Calculated properties

1. tetragonal titanium aluminum nitride (TiAl$_{3}$N$_{4}$) [I4/mmm]: r2SCAN volume 8.7 Å³ per atom
2. tetragonal intermetallic BaPtAl$_{6}$ [P4/mmm], neutral Pt antisite on the Al site (5-fold site), 32-atom supercell: r2SCAN mean outward shift of the defect site's first shell of neighbours -0.124 Å, largest shift of a host atom 0.130 Å
3. monoclinic Mg$_{2}$HgCdSSe$_{3}$ [Cm]: PET-OMAD-S (machine-learned potential) bulk modulus 50 GPa
4. rhombohedral potassium rhodium oxide (KRhO$_{2}$) [R-3m], Pt atom occupying a Rh lattice site, 1 of 7 replaced: vdW-DF2 net spin moment of the cell 1 μB, largest spin moment on one atom 0.494 μB
5. barium molybdenum fluoride (BaMoF$_{6}$), (11-20)-cut slab, ~11 Å thick, indexed on the ordered crystal's axes: HISS largest spin moment on one atom 1.309 μB
6. monoclinic yttrium bismuth selenide (Y$_{6}$BiSe$_{5}$) [C2/m], (010) slab, 18.4 Å thick film: HISS (remark: doubtful: it includes the strain energy of another functional's geometry) surface energy 0.88 J/m²
7. tetragonal intermetallic Ti$_{4}$Nb$_{4}$Zn [I4/mmm], (100) slab, 18.7 Å thick film: LDA density of states within about 0.2 eV of the Fermi level 1.281 states/eV per atom
8. Cd2HfSnO6 [R3]: DD-r2SCANH calculated widest gap near the Fermi level 4.493 eV, calculated gap between filled and empty levels 4.493 eV